First-principles data

r2SCAN+rVV10 run on pristine NiSi(010) in the Pnma setting with b as the smallest lattice parameter, O atom (bonded to 2 O) of intact adsorbed O3, at a coverage of 0.89/nm² (remark: the thin slab distorts; the surface is metastable, as it has a lower form; at best metastable, as a reacted form is lower) finished: shortest bond length O-O = 1.45 Å, longest bond length O-O = 1.47 Å, height above the adsorbate-free surface's top heavy atom = 1.8 Å
rev-vdW-DF2 run on cleavage of chlorine from surface-bound SiBrCl3, with SiBrCl2 and Cl both staying adsorbed, on NbSi2(10-12) terminated by silicon finished: Si-Cl distance in the transition state (breaking bond) = 2.17 Å, magnitude of the transition state's imaginary frequency (rigid slab) = 84 cm-1, net Bader charge on the adsorbate in the transition state = -0.27 e, zero-point correction to the forward barrier = -0.02 eV
HISS run on (O2)_i in a-InGaO (In:Ga = 2:1), at a site beside a void where it rests at charge 0 as a triplet O2 molecule, with O bonded to Ga at 2.33 Å, and O bonded to In at 2.41 Å (remark: a learned potential made the glass; not checked against measurements, and a related check on crystals missed; one site in one model) finished: transition level below conduction band (0/-1) = 1.80 eV
r2SCAN+rVV10//rev-vdW-DF2 run on solid Mo(iPr-amd)(C5Me5)(NtBu), molecular lattice, space group P212121, primitive-cell Z = 4 (remark: the same calculation in rev-vdW-DF2 missed its lab check on differences between like compounds) finished: static sublimation energy (no vibrations) = 135.0 kJ/mol, sublimation enthalpy at 298 K (estimated as the static energy minus 2RT) = 130.1 kJ/mol
HSE06 on r2SCAN+rVV10 geometries run on isolated slab with 2 metal-atom layers built from bulk P21/c Hf0.5Zr0.5O2 in the (100) orientation, plane-by-plane Hf/Zr ordering, uncovered surfaces (remark: this method missed its lab check; the k-mesh can miss a band edge) finished: ionisation energy (from the bulk band edge, mean of both faces) = 8.33 eV
PBEsol + spin-orbit coupling + Landauer transport run on the fcc Ir(111) / Ti-terminated C49 TiSi2(010) junction, listed from the bottom up, matched at 12:6 surface cells, strained by up to 2.1%, each crystal's close-packed rows turned from the last one's by 14° (remark: the same calculation in r2SCAN missed its lab check on sharp joins of pure metals; an idealized interface; may not be converged) finished: specific resistance = 6.99 fΩ m², mean electron reflection probability (incident from the lower Ir) = 94.2 %, mean electron reflection probability (incident from the upper TiSi2) = 53.4 %, Landauer conductance per area = 0.1056 ×10¹⁵ S/m²
HSE run on the Σ21 (111) twist grain boundary in diamond-cubic C (remark: not checked against measurements; the cut leaves faces that lie above the crystal's plain ones) finished: work of separation = 7.95 J/m²
B2GP-PLYP-D3(BJ)//ωB97X-D3(BJ) run on gas-phase dissociation Mo(tBu)Cl5 → MoCl5 + tBu (remark: not checked against measurements; the neutral has a lower form) finished: bond dissociation energy at 0 K = 0.50 eV
r²SCAN run on alpha-aluminum(III) oxide, aluminum interstitial, net charge -1 e (remark: such values missed their lab check) finished: initial-state O 1s binding-energy shift from the perfect crystal (one atom 1.9 Å from the defect's centre, the 3rd highest in value of 3 sorts there) = -1.13 eV, initial-state O 1s binding-energy shift from the perfect crystal (one atom 1.9 Å from the defect's centre, the 2nd highest in value of 3 sorts there) = -1.03 eV, initial-state O 1s binding-energy shift from the perfect crystal (one atom 1.9 Å from the defect's centre, the highest in value of 3 sorts there) = -0.81 eV, initial-state O 1s binding-energy shift from the perfect crystal (one atom 2.7 Å from the defect's centre, the lower in value of 2 sorts there) = -1.07 eV, initial-state O 1s binding-energy shift from the perfect crystal (one atom 2.7 Å from the defect's centre, the higher in value of 2 sorts there) = -0.95 eV, initial-state O 1s binding-energy shift from the perfect crystal (mean over 2 atoms 2.8 Å from the defect's centre) = -0.79 eV
r2SCAN with a full core hole run on amorphous InGaZnO_x (In/Ga/Zn molar ratio 3/1/2), O atom (neighbours Ga at 1.93 Å (which has 5 O), In at 2.13 Å (6 O), In at 2.16 Å (6 O), Zn at 2.31 Å (5 O)), defect-free quenched configuration #1, spectral broadening 1 eV, measured ZnO peak used as the energy calibration standard (remark: not checked against measurements; a learned potential made the glass) finished: peak cross-section of the O K-edge absorption (1st of 3 peaks) = 0.98 Mb, peak cross-section of the O K-edge absorption (2nd of 3 peaks) = 0.87 Mb, peak cross-section of the O K-edge absorption (3rd of 3 peaks) = 0.87 Mb
ωB97M-V//ωB97X-D3(BJ) run on gaseous OsF6, name: osmium hexafluoride (remark: the singlet is spin-contaminated, so the true gap is probably about twice this) finished: electronic energy of the singlet relative to the triplet = 0.31 eV
HSE run on zincblende Si0.5Ge0.5, complex formed by carbon incorporated on the silicon sublattice and the hydrogen interstitial, an ordered alloy, charge 0, spin 1/2, about C3v symmetry, nucleus: Ge with 4 Si at 2.39 to 2.40 Å, 7.54 Å from the atom with the most spin, mean of 3 alike (remark: the isotropic part lacks core polarization) finished: isotropic ⁷³Ge hyperfine coupling a = -3.39 MHz, axial ⁷³Ge hyperfine coupling b (A∥ = a + 2b) = -0.29 MHz
GGA-PBEsol run on θ-copper dialuminide (No. 140), yttrium incorporated on the aluminum sublattice (remark: not checked against measurements) finished: relaxation volume = 13.0 Å³, slope of the formation energy with tensile biaxial strain in the (001) plane = -4 meV/%, slope of the formation energy with tensile strain under uniaxial stress along [100] = -1 meV/%
PBEsol ΔSCF on r2SCAN+rVV10 geometries run on bare Rh(111), Cl atom (bonded to Al, and to Rh of the surface) of intact adsorbed AlMeCl2, coverage 1.01 per nm² (remark: not checked against measurements) finished: core-level Cl 2p3/2 binding-energy shift (relative to Cl bonded to Al in gaseous AlMeCl2, after adding the adsorbate-free surface's work function) = -2.06 eV
rev-vdW-DF2 run on bond scission in adsorbed CHCCHC to give 2 CHC* on Cu(111) (remark: not checked against measurements) finished: reaction energy (each species adsorbed separately) = 0.27 eV
scalar-relativistic LDA run on free pair of neutral copper and cadmium atoms, lowest potential curve found, separated-atom asymptote set to zero (remark: not checked against measurements) finished: interaction energy (0.7 Å apart) = 627.2 eV, interaction energy (0.8 Å apart) = 380.8 eV, interaction energy (0.9 Å apart) = 239.3 eV, interaction energy (1 Å apart) = 152.5 eV, interaction energy (1.1 Å apart) = 97.20 eV, interaction energy (1.2 Å apart) = 61.61 eV
harmonic transition-state theory on rev-vdW-DF2 run on Mo(CO)* → Mo* + CO* on the Mo(111) surface (remark: this method missed its lab check on barriers) finished: log10 of the forward rate constant in s⁻¹ (200 °C) = 11.1, log10 of the forward rate constant in s⁻¹ (300 °C) = 11.3, log10 of the forward rate constant in s⁻¹ (400 °C) = 11.5, log10 of the backward rate constant in s⁻¹ (300 °C, per site at unit coverages) = 9.0
HISS run on wurtzite gallium mononitride, silver incorporated on the gallium sublattice, spin-polarized, total moment 3 μB at charge state +1 and 2 μB at charge state 0 finished: mass-weighted displacement ΔQ between the charge states (+1/0) = 1.36 amu^½ Å, largest displacement of an atom between the charge states (+1/0) = 0.06 Å
LAK on r2SCAN geometries run on Ga2O3 with an amorphous structure, Ga atom (bonded to 4 O; 3.98 Å from the defect) at an O vacancy (charge +2; the missing O was bonded to 3 Ga; nearest metals Ga at 2.0 Å, Ga at 2.1 Å, Ga at 2.7 Å, Ga at 3.0 Å and Ga at 3.0 Å) (remark: such values missed their lab check; a learned potential made the glass) finished: quadrupole coupling C_Q of ⁷¹Ga = -7.8 MHz
HSE run on diamond cubic elemental silicon (No. 227), osmium interstitial, charge +1, spin 1/2, about D2d symmetry, nucleus: Si with 4 Si at 2.36 to 2.40 Å and 1 Os at 2.71 Å, 2.71 Å from the atom with the most spin, mean of 4 alike (remark: sensitive to the k-mesh; the isotropic part lacks core polarization) finished: principal ²⁹Si hyperfine value (smallest in size) = 3.38 MHz, principal ²⁹Si hyperfine value (middle in size) = 4.13 MHz, principal ²⁹Si hyperfine value (largest in size) = 4.94 MHz
HSE06 (partly with r2SCAN force constants) + T-matrix and Boltzmann transport run on 3C-SiC (F-43m), Fe on C's site, charge +2, 2 unpaired electrons, Fe relaxed off the site, like an interstitial beside a vacancy, no free-carrier scattering, 1e20 defects/cm³ (remark: the same calculation in r2SCAN missed its lab check on dopants that give free carriers; the defect's scattering is probably a little low; leaves out scattering by the defect's spin or reorientation; may not be converged in the phonon mesh; from a small supercell, whose images affect the defect strongly) finished: lattice thermal conductivity at 200 K = 280 W/(m K), lattice thermal conductivity at 400 K = 158 W/(m K), lattice thermal conductivity at 600 K = 115 W/(m K)
rev-vdW-DF2//r2SCAN+rVV10 run on α-cristobalite SiO2(101) with 4.9 Q³ silanols per nm², inhibitor layer of (dimethylamino)trimethylsilane (bound by SiMe3(NMe2) + H* → SiC3H9* + C2H7N), 1.63 nm² supercell (remark: r2SCAN+rVV10 missed its lab check on layers' densities and losses) finished: reaction energy per added molecule (from 0 to 0.6 per nm²) = -0.94 eV, reaction energy per added molecule (from 0.6 to 1.2 per nm²) = -0.94 eV, reaction energy per added molecule (from 1.2 to 1.8 per nm²) = -0.85 eV, reaction energy per added molecule (from 1.8 to 2.5 per nm²) = -0.86 eV, reaction energy per added molecule (from 2.5 to 3.1 per nm²) = -0.07 eV
optB86b-vdW run on antiparallel bilayer SnSe2 sliding from AbC AcB to AbC BaC stacking, biaxially strained by +4%, stacking written from the bottom layer up, anion sites capitalized (remark: not checked against measurements) finished: lattice constant (fixed at the lone layer's with this strain) = 3.984 Å, change in the electrostatic potential step (vacuum above minus below) = -86.8 mV, switchable 2D polarization (half the magnitude of the change in the vertical dipole per area) = 0.384 pC/m, 2D elastic constant C11 of one layer = 44.1 N/m, 2D elastic constant C12 of one layer = 8.5 N/m
transition-state theory on rev-vdW-DF2//r2SCAN+rVV10 run on TiN(100) (clean surface), bis(ethylcyclopentadienyl)ruthenium adsorbed on a full inhibitor layer of acetic acid (bound by AcOH → C2H3O2* + ½ H2; 5.6 per nm²), less one molecule per cell,, 1.78 nm² supercell (remark: not checked against measurements; its electronic state is in doubt; with estimated vibrations) finished: Arrhenius activation energy of molecular desorption (250 °C) = 0.94 eV, log10 of the rate constant of molecular desorption in s⁻¹ (150 °C) = 7.0, log10 of the rate constant of molecular desorption in s⁻¹ (250 °C) = 9.2, log10 of the rate constant of molecular desorption in s⁻¹ (350 °C) = 10.6
LAK on r2SCAN geometries run on GaAs (F-43m) with Cd on 1.56% of the Ga sites (3.4×10²⁰ cm⁻³), periodic array of neutral dopants, at the undoped r2SCAN lattice, no spin-orbit coupling (remark: not checked against measurements) finished: Fermi level below the valence band edge (undoped host with as many holes in jellium) = 0.141 eV
LDA run on ZB AlN containing 4.17% magnesium and 4.17% hafnium (cation basis), σ = 0, single SQS configuration, Al44Mg2Hf2N48 (remark: the same calculation in HSE06 missed its lab check) finished: calculated band gap (counting any defect levels) = 2.22 eV
r²SCAN run on BN (boron nitride) (No. 216), ISF lying in the (111) plane, free-electron density of 2×10²⁰ /cm³ finished: expansion normal to the fault = 0.037 Å
PBE0-D3(BJ)//ωB97X-D3(BJ) run on process e⁻ + C2F5Cl → CF2ClCF2⁻ + F (DEA, gas phase, product anion as loosely associated fragments), parent molecule: chloropentafluoroethane (remark: not checked against measurements) finished: thermochemical threshold energy at 0 K = 2.84 eV
r2SCAN-D4/SMD//B3LYP-D4 run on wet-etch reaction in which HF2⁻(aq) breaks the Si-Si bond of silicon native oxide modeled as a SiH(OSiH3)2-SiH3 cluster, associative attack at 1 molar etchant, with 3 more water molecules included explicitly (remark: this method missed its lab check; the change with temperature is unreliable; rough, as its top isn't a saddle) finished: log10 of the Eyring rate per bond in s⁻¹ (80 °C, 1 mol/L of etchant) = 2.5
r2SCAN+rVV10//rev-vdW-DF2 run on reaction Al(N(CH3)2)(dmap)* → Al(N(CH3)2)* + dmap* on Al/Ni-terminated NiAl(110), dmap: 1-dimethylamino-2-propoxide (remark: the same calculation in rev-vdW-DF2 missed its lab check; a much lower path may exist; DFT didn't follow the whole path) finished: activation barrier from the adsorbed reactant = 1.84 eV
ωB97M-V//ωB97X-D3(BJ) run on gaseous NBr⁻, in loosely held pieces, anion of: nitrogen monobromide finished: ground-state spin multiplicity = 4
r²SCAN run on In2O3 with an amorphous structure, In atom (with a share of the trapped electrons; neighbours O at 2.14, 2.15, 2.17, 2.18 and 2.27 Å; nearest metal In at 3.12 Å; 2.39 Å from the defect) at an O vacancy (charge 0; the missing O was bonded to 3 In; nearest metals In at 1.9 Å, In at 2.4 Å, In at 3.1 Å, In at 3.7 Å and In at 3.8 Å) (remark: a learned potential made the glass; the structure isn't a minimum in HSE06; it may ionize in a larger cell; includes a lasting rearrangement of the glass) finished: gain of s electrons in the atom's sphere (relative to the same atom without the defect) = 0.05